{"compound": "β-Si3N4(0001) with 6.0 NH2 and 6.0 NH per nm², then modified (NH2 replaced by Cl: 0.7 per nm²)", "system": "recoil ejection of SiCl from the surface, kick along the outward normal to the group SiCl as a whole, which has 3 Si-N bonds to the surface and whose Si lies 2.30 Å below the highest atom, 1.50 nm² cell at 0 K", "method": "r2SCAN molecular dynamics", "remark": "not checked against measurements", "estimated outward kinetic energy of the ejected Si atom after a recoil of 37.37 eV [eV]": 1.35, "estimated outward kinetic energy of the ejected Si atom after a recoil of 39.48 eV [eV]": 3.69}
{"compound": "bare C54-TiSi2(001)", "system": "recoil ejection of Si from the surface, kick 25° from the outward normal at a random open azimuth to the Si atom, which has 4 Si-Ti and 3 Si-Si bonds to the surface and is outermost, 1.57 nm² cell at 0 K", "method": "r2SCAN molecular dynamics", "remark": "not checked against measurements", "estimated outward kinetic energy of the ejected Si atom after a recoil of 8.072 eV [eV]": 0.35, "estimated outward kinetic energy of the ejected Si atom after a recoil of 8.703 eV [eV]": 0.98}